Task: estimate the TASK result for BaSrGe2Se4 in P2/m (on the lattice of BaSrSn2Se4) (remark: doubtful).
Answer: hole mass (harmonic mean over directions) 0.700 m_e

When unstrained CdO (Fm-3m) is measured, the optical gap is 2.5 eV (direct).
Task: estimate the GGA-PBEsol result for CdO in Fm-3m (+2.25% uniaxial strain along [001]).
Answer: theoretical band gap 0.00 eV

Q: What does MS0 give for K3Au2Br5 in I4/mmm (remark: doubtful: it includes the strain energy of another functional's geometry)?
A: The formation energy is -0.95 eV per atom.

Q: What does SCAN+rVV10 give for Sc2SiSe in R-3m?
A: The density of states within about 0.2 eV of the Fermi level is 0.190 states/eV per atom and the mean Fermi velocity is 5.557 10⁵ m/s.